Crystal, Space group, Case, Theory, Remark, Result
tetragonal Co3NiSi8, I4/mmm, -, DFT (PBE), -, DOS within ~0.4 eV of EF 0.260 states/eV per atom
FeB-type TiSi, -, "neutral B in an interstitial position (B_i), 32-atom cell", DFT (PBE), -, DOS within ~0.4 eV of EF 0.422 states/eV per atom
tetragonal Ti2CoAl3, P4mm, -, DFT (PBE), -, DOS within ~0.4 eV of EF 0.814 states/eV per atom
BaPbBiSbS6, Cm, -, r2SCAN meta-GGA, -, DOS within ~0.4 eV of EF 0.179 states/eV per atom
trigonal W2C, P-31m, -, r2SCAN meta-GGA, -, DOS within ~0.4 eV of EF 0.535 states/eV per atom
Hf3ZrTi4Si8, Pm, "neutral Si vacancy (site 6 of 8), 32-atom cell", r2SCAN meta-GGA, -, DOS within ~0.4 eV of EF 0.436 states/eV per atom
rhombohedral PtNiTe2, R3m, "Fe substitutional on Ni (Fe_Ni), under +1% of biaxial strain in the (0001) plane, 25% Fe", rev-vdW-DF2, -, DOS within ~0.4 eV of EF 0.628 states/eV per atom; spin polarization P close to the Fermi level -15.02 %; net spin magnetization integrated over the cell 2.256 μB; largest on-site spin moment 2.334 μB
ThSi, P63/mmc, "neutral Si vacancy, 32-atom cell", r²SCAN+SOC, -, DOS within ~0.4 eV of EF 0.440 states/eV per atom
tetragonal Fe2SeO6, P42/mnm, -, revPBE, not the ground state, DOS within ~0.4 eV of EF 0.461 states/eV per atom; spin polarization P close to the Fermi level -46.37 %; largest on-site spin moment 1.248 μB
Ga3PAsSb, P3m1, -, DFT-LDA, -, DOS within ~0.4 eV of EF 0.052 states/eV per atom
tetragonal Sr2ZrRuO6, I4/m, "neutral Sr monovacancy (V_Sr), 30-atom cell", DFT (PBEsol), doubtful: the cell isn't fully relaxed, DOS within ~0.4 eV of EF 0.289 states/eV per atom; spin polarization P close to the Fermi level -2.21 %; net spin magnetization integrated over the cell 7.577 μB; largest on-site spin moment 1.677 μB
cubic In, Fm-3m, -, DFT (PBEsol), -, DOS within ~0.4 eV of EF 0.471 states/eV per atom
cubic ZrTi3N4, Pm-3m, "Pb substitutional on Zr (Pb_Zr), 1 in 4", BLYP, -, DOS within ~0.4 eV of EF 0.422 states/eV per atom
rock-salt LaSe, Fm-3m, "neutral Se monovacancy (V_Se), 32-atom cell", r2SCAN meta-GGA, -, DOS within ~0.4 eV of EF 0.619 states/eV per atom
trigonal HfTe2, P-3m1, -, PBE+D3(BJ), -, DOS within ~0.4 eV of EF 0.284 states/eV per atom
trigonal WMo2CrN4, P3m1, -, r2SCAN meta-GGA, doubtful, DOS within ~0.4 eV of EF 0.534 states/eV per atom